1. Ni3Sn intermetallic (I4/mmm, #139): WC lowest optical phonon at the zone centre (negative if imaginary) 153.2 cm⁻¹
2. CsYLuF7 (Amm2): HSE06 calculated smallest direct gap 8.877 eV
3. B5N3As2 (Imm2, #44): LDA density of states within about 0.2 eV of the Fermi level 0.042 states/eV per atom
4. K2TlPO4 (Imm2, #44): r2SCAN+D3(BJ)-ATM (remark: doubtful) hole mass (harmonic mean over directions) 1.328 m_e